Calculated properties

formula	symmetry	experiment	functional	E_form [eV/atom]
HgAsP	P41212	-	r2SCAN+rVV10	0.04
Th3P4	I-43d	formation enthalpy -273 kcal/mol, or -1.691 eV/atom (single crystal, 298 K)	r2SCAN+rVV10	-1.64
dittmarite-type KMgPO4·H2O	-	-	r2SCAN	-2.23
orthorhombic In2TiO5	Pnma	-	r2SCANh	-2.42